Calculated properties

Zr–O bond-breaking reaction of the ZrO2 model cluster Zr(OH)3-OZr(OH)3 with HO2⁻ (O–O bond retained) in water, 3 further explicit waters, etchant at 1 mol/L, a path on which the metal first binds the new group
functional: PBE0-D3(BJ)/SMD//B3LYP-D4
remark: this method missed its lab check; includes the metal's uptake of water; the metal may hold too few waters; forms with a further bridge, which can be much lower, were left out
ΔG of the reactant complex vs. separated reactants (25 °C): -71.8 kJ/mol
Gibbs free energy of the first intermediate (bond intact, new non-water ligand on the metal) relative to the separated reactants at 25 °C: -89.9 kJ/mol
free energy of intermediate 2, with the bond unbroken and a new non-aqua ligand on the metal centre, relative to the isolated reactants at 25 °C: -98.7 kJ/mol
free energy of the H-transfer transition state TS3 relative to the isolated reactants at 25 °C: -56.4 kJ/mol
free energy of intermediate 3 with respect to the isolated reactants at 25 °C (bond not yet cleaved, metal bearing a new group other than water): -108.5 kJ/mol

the aqueous cleavage of the Si-N bond of Si(OSiH3)2(NH2)-NHSiH3 (a cluster model of silicon oxynitride) by F⁻ with NH4⁺, 3 further explicit waters, etchant at 1 mol/L, its parts already together, associative path
functional: LC-ωPBE-D3(BJ)/SMD//B3LYP-D4
remark: this method missed its lab check
ΔG of the reactant complex vs. separated reactants (25 °C): 28.4 kJ/mol
ΔG‡(TS1) vs. separated reactants (Si–F formation, 25 °C): 43.9 kJ/mol
Gibbs free energy of the first intermediate (adduct) relative to the separated reactants at 25 °C: 25.9 kJ/mol
G_rel of the 2nd TS (H transfer, 25 °C, reference: reactants at infinite separation): 25.7 kJ/mol
ΔG of the second intermediate vs. separated reactants (adduct, 25 °C): 10.6 kJ/mol
Gibbs free energy of TS3 (Si-O bond formation) relative to the separated reactants at 25 °C: 46.4 kJ/mol

the aqueous cleavage of the Zn-S bond of Zn(OH)(H2O)2-SH (a cluster model of ZnS) by acid hydrolysis with H3O⁺, 3 further explicit waters, etchant at 1 mol/L, hydrolysis
functional: ωB97M-V/C-PCM//B3LYP-D4
remark: this method missed its lab check; includes the metal's uptake of water; the metal may hold too few waters
ΔG of the reactant complex vs. separated reactants (25 °C): -56.9 kJ/mol
Gibbs free energy of activation for Zn–S bond cleavage at 25 °C relative to the separated reactants: 0.4 kJ/mol
ΔG of the product complex vs. separated reactants (25 °C): -22.0 kJ/mol

Si-O bond breaking by acid hydrolysis (H3O⁺, aqueous) in the Si(OH)2F-OSi(OH)3 cluster model of SiO2, 4 further explicit waters, etchant at 1 mol/L, associative path
functional: ωB97M-V/SMD//B3LYP-D4
remark: this method missed its lab check; probably too high, as the hydronium must stay beside the bond
ΔG of the reactant complex vs. separated reactants (25 °C): 15.7 kJ/mol
ΔG‡(TS1) vs. separated reactants (Si–O formation, 25 °C): 45.8 kJ/mol
ΔG of the second intermediate vs. separated reactants (adduct, 25 °C): 58.6 kJ/mol
free energy of the H-transfer transition state TS3 relative to the isolated reactants at 25 °C: 68.2 kJ/mol
Int3 adduct free energy vs. free reactants (25 °C): 63.8 kJ/mol
Gibbs free energy change at 25 °C on going from the separated reactants to transition state 4 (breaking of the Si-O bond): 64.2 kJ/mol

the aqueous cleavage of the Cd-Te bond of Cd(OH)(H2O)2-TeH (a cluster model of CdTe) by acid hydrolysis with H3O⁺, 3 further explicit waters, etchant at 1 mol/L, hydrolysis
functional: LC-ωPBE-D3(BJ)/SMD//B3LYP-D4
remark: this method missed its lab check; a structure keeps a stray imaginary mode; includes the metal's uptake of water; the metal may hold too few waters
ΔG of the reactant complex vs. separated reactants (25 °C): -41.7 kJ/mol
ΔG(separated reactants → TS, 25 °C) for concerted Cd–O formation and Cd–Te cleavage: 7.7 kJ/mol
ΔG of the product complex vs. separated reactants (25 °C): -8.5 kJ/mol

the aqueous cleavage of the Si-H bond of Si(OSiH3)(SiH3)2-H (a cluster model of silicon's native oxide) by water (helped by H3PO4), 3 further explicit waters, etchant at 1 mol/L, associative path
functional: ωB97M-V/SMD//B3LYP-D4
remark: this method missed its lab check
ΔG of the reactant complex vs. separated reactants (25 °C): 25.8 kJ/mol
ΔG‡(TS1) vs. separated reactants (Si–O formation, 25 °C): 88.5 kJ/mol
Gibbs free energy of the first intermediate (adduct) relative to the separated reactants at 25 °C: 80.5 kJ/mol
ΔG of the second intermediate vs. separated reactants (adduct, 25 °C): 94.0 kJ/mol
Gibbs energy of the third transition state relative to the separated reactants (Si-H breaks and 2 H transfers, 25 °C): 104.2 kJ/mol
ΔG of the product complex vs. separated reactants (25 °C): -42.7 kJ/mol

the aqueous cleavage of the Si-O bond of Si(OH)3-OAs(OH)2 (a cluster model of arsenic-doped oxide) by H2F3⁻, 3 further explicit waters, etchant at 1 mol/L, associative path
functional: r2SCAN-D4/SMD//B3LYP-D4
remark: this method missed its lab check
ΔG of the reactant complex vs. separated reactants (25 °C): -8.5 kJ/mol
relative Gibbs energy of TS1 (Si-F bond forming and H transfer, 25 °C, separated reactants taken as zero): 40.5 kJ/mol
Gibbs free energy of the first intermediate (adduct) relative to the separated reactants at 25 °C: 14.1 kJ/mol
G_rel of the 2nd TS (H transfer, 25 °C, reference: reactants at infinite separation): 18.5 kJ/mol
ΔG of the second intermediate vs. separated reactants (adduct, 25 °C): 13.1 kJ/mol
ΔG of the product complex vs. separated reactants (25 °C): -14.6 kJ/mol

HF attack on SiF3-CH2CH2SiH3 (a cluster representing SiC or SiCO) in water leading to Si–C cleavage, 3 further explicit waters, etchant at 1 mol/L, associative path
functional: PBE0-D3(BJ)/SMD//B3LYP-D4
remark: this method missed its lab check
ΔG of the reactant complex vs. separated reactants (25 °C): 30.5 kJ/mol
free energy of activation from the separated reactants to the first transition state at 25 °C (Si–F bond formation with 2 hydrogen transfers): 49.3 kJ/mol
free energy ΔG of the reaction intermediate referenced to infinitely separated reactants (adduct, 25 °C): 28.6 kJ/mol
Gibbs energy of the second transition state relative to the separated reactants (Si-O forms, Si-C breaks and 2 H transfers, 25 °C): 133.9 kJ/mol
ΔG of the product complex vs. separated reactants (25 °C): -67.8 kJ/mol